Simulation summary

rev-vdW-DF2 run on C_ad on Rh(100) (remark: this method missed its lab check) finished: formation energy (against CH4(g) and H2(g)) = 0.63 eV
r2SCAN+rVV10//rev-vdW-DF2 run on Al(dmap)I adsorbed on Al/Cu-terminated η2-CuAl(001) (axes b < c < a), dmap: 1-dimethylamino-2-propoxide (remark: the same calculation in rev-vdW-DF2 missed its lab check) finished: formation energy (against Al(s), CH4(g), H2O(g), NH3(g), HI(g) and H2(g)) = 0.44 eV
HSE06 (relaxed in HSE06) run on O vacancy capturing one H in amorphous In-La-O (In:La = 5:1), mean over sites, E_F = E_c, versus ½O2 and ½H2 (remark: a learned potential made the glass; not checked against measurements) finished: formation energy (charge +1) = 2.99 eV
HSE06 run on O interstitial near the amorphous Al2O3/amorphous SiO2 interface, site 2.7 Å deep on the a-Al2O3 side of interface 1, coordination 1 Al + 1 Si for q = 0, 3 Al for q = -2, E_F at the a-Al2O3 VBM, chemical potential from molecular O2 (remark: one site in one model; its depth differs with its charge; not checked against measurements) finished: formation energy (charge -1) = 3.37 eV
HSE06 run on near-interface O vacancy in SiO2/Si(001), depth 3.1 Å in a-SiO2 from interface 2, site with 2 Si bonds, Fermi level at the Si valence-band maximum, referenced to O2 molecules (remark: one site in one model; the carrier is trapped on other atoms nearby; its rebonding leaves an atom further out short of a bond; the defect moves or rebonds away from this site; not checked against measurements) finished: formation energy (charge +1) = 6.74 eV
HSE06 run on O interstitial near the amorphous ZrO2/amorphous Al2O3 interface, 4.4 Å into the amorphous ZrO2 from interface 2, bonded to 2 O + 1 Zr at charge +2, bonded to 3 Zr at charge -2, Fermi level at the VBM of amorphous ZrO2, against O2 molecules (remark: one site in one model; includes a wider rearrangement of the stack; the defect moves or rebonds away from this site; its depth differs with its charge; not checked against measurements) finished: formation energy (charge -2) = 4.45 eV
rev-vdW-DF2 run on BF2 adsorbed on Ir(100) (remark: this method missed its lab check) finished: formation energy (against HF(g), BH3(g) and H2(g)) = -3.88 eV
optB88-vdW//rev-vdW-DF2 run on SiH2Cl adsorbed on Si-terminated NiSi2(111) precovered with 5.2 CH2CHCH2 per nm², 1.15 nm² cell (remark: the same calculation in rev-vdW-DF2 missed its lab check on clean surfaces; the surface itself rearranges; the layer has a lower arrangement that the search missed; the search may have missed a lower arrangement of the layer) finished: formation energy (against SiH4(g), HCl(g) and H2(g)) = -1.12 eV, change in adsorption energy from the clean surface (positive if weaker) = 0.47 eV
RPBE//rev-vdW-DF2 run on SiH2CH3 on the Co/Si-terminated CoSi(100) surface at an initial Si adatom coverage of 13.7 nm⁻², A = 1.17 nm² (remark: the same calculation in rev-vdW-DF2 missed its lab check on clean surfaces) finished: formation energy (against CH4(g), SiH4(g) and H2(g)) = -0.25 eV, change in adsorption energy from the clean surface (positive if weaker) = 0.00 eV
HSE06 run on vacant C site near the interface of SiO2 on 4H-SiC(1-100), 0.2 Å into the 4H-SiC from interface 1, at a site bonded to 1 O + 3 Si, Fermi level at the VBM of 4H-SiC, against graphite (remark: one site in one model; the defect moves or rebonds away from this site; its rebonding leaves an atom further out short of a bond; not converged with the cell's size; not checked against measurements) finished: formation energy (charge -2) = 5.55 eV
RPBE//rev-vdW-DF2 run on Hf(CH3O)(MeCp)2N adsorbed on Hf/N-terminated HfN(100) (remark: the same calculation in rev-vdW-DF2 missed its lab check) finished: formation energy (against Hf(s), CH4(g), H2O(g), NH3(g) and H2(g)) = 12.31 eV
RPBE//rev-vdW-DF2 run on Al(CH3)2 adsorbed on the Al-terminated Al3Ta(110) surface precovered with 17.2 Al atoms/nm², A = 1.4 nm² (remark: the same calculation in rev-vdW-DF2 missed its lab check on clean surfaces) finished: formation energy (against Al(s), CH4(g) and H2(g)) = 1.23 eV, change in adsorption energy from the clean surface (positive if weaker) = -0.05 eV
HISS run on interface-adjacent O interstitial in the Al2O3/Al0.25Ga0.75N(0001) heterostructure, 0.9 Å into the amorphous Al2O3 from interface 1, the Ga face, (0001), of Al0.25Ga0.75N against Al2O3, bonded to 3 Al at charge +1, bonded to 3 Al at charge -2, Fermi level at the VBM of Al0.25Ga0.75N, against O2 molecules (remark: one site in one model; the defect moves or rebonds away from this site; its depth differs with its charge; not checked against measurements) finished: formation energy (charge +1) = -0.21 eV
r2SCAN run on Ga substituting for Hf near the a-HfO2/a-InGa3Zn2O8 interface, 1.9 Å into the amorphous HfO2 from interface 1, at a site bonded to 6 O, Fermi level at the VBM of amorphous InGa3Zn2O8, against α-Ga and hcp Hf (remark: one site in one model; not converged with the cell's size; not checked against measurements) finished: formation energy (charge +1) = 5.85 eV
r2SCAN+rVV10//rev-vdW-DF2 run on SiN(CH3)2 on Si-precovered (14.4 Si/nm²) Ru/Si-terminated CsCl-type RuSi(110), A = 0.97 nm² (remark: the same calculation in rev-vdW-DF2 missed its lab check on clean surfaces; the surface itself rearranges) finished: formation energy (against CH4(g), NH3(g), SiH4(g) and H2(g)) = 1.36 eV, change in adsorption energy from the clean surface (positive if weaker) = 0.82 eV
rev-vdW-DF2 run on adsorbed Al(CH3)2 on NiAl(110) (mixed Al/Ni termination, PF3 precoverage 3.2 nm⁻²), A = 0.94 nm² (remark: this method missed its lab check on clean surfaces) finished: formation energy (against Al(s), CH4(g) and H2(g)) = 0.38 eV, change in adsorption energy from the clean surface (positive if weaker) = 0.17 eV